DFT results

a-Al2O3 terminated by OH at an areal density of 7.2 nm⁻², band of the O-H stretch of OH bonded to two Al (the higher in wavenumber of 2 such; one mode per cell), in-plane cell area of 1.1 nm²
functional: PBEsol
remark: not checked against measurements; one small patch, and a learned potential made the glass
IR intensity per cell with the field normal to the surface: 31 km/mol